Q: What does MACE-MPA-0 (machine-learned potential) give for triclinic Li3GaAs2Mo2O14 in P-1?
A: The lowest zone-center optical phonon frequency (negative if imaginary) is 69.30 cm^-1.

Task: estimate the LDA result for rhombohedral KScO2 in R-3m.
Answer: lowest zone-center optical phonon frequency (negative if imaginary) 135.2 cm^-1

Task: estimate the PBE result for monoclinic ScBN2 in Cm.
Answer: lowest zone-center optical phonon frequency (negative if imaginary) -490.0 cm^-1

Task: estimate the PBEsol result for rhombohedral ordered Cd0.5Zn0.5O in R3m (+1% equibiaxial strain in (0001)).
Answer: lowest zone-center optical phonon frequency (negative if imaginary) 47.66 cm^-1